First-principles data

Calculations on Nb3Mo in Fm-3m with r²SCAN yield a r2SCAN resistivity of a square wire of width 8 nm at 300 K, including any spin-orbit correction of 18.6 uOhm cm, a Drude momentum relaxation time of electrons at 300 K in r2SCAN, with any spin-orbit coupling correction included of 5.6 fs, a phonon contribution to the resistivity at 77 K from Ziman's formula with the r2SCAN functional and any spin-orbit coupling (SOC) correction of 1.72 uOhm cm, a plasma frequency ωp (r²SCAN, with any spin-orbit correction) of 8.61 eV, a (1/ρ)(dρ/dT) of the phonon-limited resistivity at 300 K in r2SCAN with any SOC correction of 0.365 % per K and a ρ_max/ρ_min over directions (r2SCAN, SOC-corrected where applicable) of 1.00.